| Crystal | Symmetry | System | Functional | Result |
|---|---|---|---|---|
| Sr2SnZrO6 | P4/mmm, tetragonal | - | optB88-vdW | calculated smallest direct gap 2.816 eV |
| W2MoSi6 | C222 | +0.5% biaxial strain in the (001) plane | PET-OMAD-S+D3(BJ) (machine-learned potential) | volume 13.0 Å³ per atom |
| WTiSe4 | P-3m1, trigonal | - | PBE+D3(BJ) | energy of formation -0.76 eV per atom |
| ZrSi3O8 | Fmm2, orthorhombic | +1.5% biaxial strain in the (100) plane | r2SCAN meta-GGA | mean electron mass 0.81 electron masses |